Computed values

Calculations on D019 Al3Y(0001) with one adsorbed N atom per cell (137 Å² surface cell) with r2SCAN meta-GGA yield an average Al–N bond length between deposited atoms and the substrate of 1.81 angstrom and an average Y–N bond length between deposited atoms and the substrate of 2.20 angstrom. Calculations on face-centered cubic Al(111) with one adsorbed N atom in each surface cell (111 Å² surface cell) with r2SCAN meta-GGA yield an average Al–N bond length between deposited atoms and the substrate of 1.90 angstrom. Calculations on P-3m1 Pt2Al3(01-12) with one adsorbed N atom per cell (151 Å² surface cell) with r2SCAN meta-GGA yield an average Al–N bond length between deposited atoms and the substrate of 1.86 angstrom and an average Pt–N bond length between deposited atoms and the substrate of 2.37 angstrom. With r2SCAN meta-GGA, we obtain for Al-terminated θ-CuAl2(110) under a thin melt-quenched Si3N4 layer (layer of 47 atoms per nm², mean of 2 samples, cut with its top layer 1.35 Å above the next (Al) layer, termination variant 1, 163 Å² surface cell) (remark: a learned potential made the layer) an average Al–N bond length between deposited atoms and the substrate of 1.95 angstrom and an average Al–Si bond length between deposited atoms and the substrate of 2.63 angstrom.